Simulation summary

Task: estimate the r2SCAN result for an O atom (bonded to 1 In, 1 Ga and 2 Zn; 3.79 Å from the defect) at an O vacancy holding two H (charge +2; as one H on metal and a hydroxyl; the missing O was bonded to 2 In, 1 Ga and 1 Zn; nearest metals Zn at 2.0 Å, Ga at 2.1 Å, In at 2.6 Å, In at 2.7 Å and Ga at 3.3 Å) in low-density amorphous InGaZnO₄ (4.75 g/cm³) (remark: such values missed their lab check; a learned potential made the glass).
Answer: electric quadrupole coupling constant C_Q of the O-17 nucleus -2.65 MHz and electric-field-gradient (EFG) asymmetry η 0.25